DFT results

According to HSE06 hybrid DFT, monoclinic TlAlF6 (P21/c, No. 14) has a calculated Eg^dir of 5.39 eV.
According to VASP (HSE06 on PBE+U geometries), Be incorporated into Al5Ga31N36 has a transition level referenced to the VBM of 0.5863 eV, a base-10 logarithm of the hole capture coefficient of -4.43 cm³/s, a PL energy of 1.96 eV and a rate coefficient for radiative electron capture of 0.273 10⁻¹³ cm³/s.